Formula; Symmetry; Theory; Remark; Result
nickel aluminum silicide (Ni5Al6Si4); I4/mmm; r2SCAN; -; net moment 0.00 μB per atom
KH4Cl5; I41/a; r2SCAN; -; volume 24.6 Å³ per atom
lithium iron chromium fluoride (LiFeCrF6); P42nm; r2SCAN+U; the magnetic order is undecided; net moment 0.11 μB per atom
LaNiAl3; I4mm; r2SCAN; -; bulk modulus 90 GPa